First-principles data

compound  space group  theory  remark  formation energy of the most stable exchange antisite pair [eV]
YAlS3  Ama2  r2SCAN+rVV10  -  1.04
NiPrSb2  P4/nmm, no. 129  r²SCAN  another defect is cheaper  2.74
Ga4HgSb4Te  R3m, no. 160  r2SCAN+rVV10  -  0.11
AlC2Zr3 MAX phase  -  r²SCAN  -  3.29
CoFe5Ga2  Pbam, no. 55  r²SCAN  -  0.06
LiP3Si2  Cc, no. 9  HSE  -  1.34
AgAlCd2S4  I-42m, no. 121  r²SCAN  -  0.37
C14 Laves phase Fe2Ti  P6_3/mmc, no. 194  r²SCAN  -  1.16
CoRe3  P6_3/mmc, no. 194  r²SCAN  -  0.98
AlFeSc  Amm2, no. 38  r²SCAN  -  0.01
double perovskite Ba2LuNbO6  -  r²SCAN  -  1.36
Ge3Te4  R-3m  r2SCAN+rVV10  -  1.04